First-principles data

[r2SCAN] PtCu₁₄Au (Amm2): DOS at the Fermi level = 0.29 per eV per atom
[r2SCAN] monoclinic BaIrO₃ (C2/m): DOS at the Fermi level = 0.31 per eV per atom
[r2SCAN] B31 NiSi: DOS at the Fermi level = 0.25 per eV per atom
[r2SCAN] CaRuIn5 (P4/mmm): DOS at the Fermi level = 0.46 per eV per atom
[r2SCAN] Nb2IrSi2 (C2/m): DOS at the Fermi level = 0.36 per eV per atom
[r2SCAN] Y₄Co₃Cu (Pmm2): DOS at the Fermi level = 0.56 per eV per atom
[r2SCAN+rVV10] GeBSe4 (I41/a): DOS at the Fermi level = 0.39 per eV per atom
[r2SCAN] V₃PtC (Imma): DOS at the Fermi level = 0.35 per eV per atom
[r2SCAN] ordered Ba₂.₅Ca₀.₅Mg₂ (P4/mmm): DOS at the Fermi level = 0.85 per eV per atom
[r2SCAN] AgGa₅Al₄ (C2/m): DOS at the Fermi level = 0.33 per eV per atom
[r2SCAN] Ag₅Al₂ (C2/m): DOS at the Fermi level = 0.26 per eV per atom
[r2SCAN] Y₂Au₄Ga₃Al (P4̄m2): DOS at the Fermi level = 0.43 per eV per atom